DFT results

Task: estimate the WC+SOC result for LaPd4In2 (I4/mmm, tetragonal).
Answer: density of states within about 0.2 eV of the Fermi level 0.471 states/eV per atom